DFT results

[vdW-DF-cx] Ba3CaLa2N4 [Pm] (remark: doubtful: it includes the strain energy of another functional's geometry): mixing enthalpy with respect to R-3m Ca2LaN2 and R-3m Ba2LaN2 = 5.800 meV per atom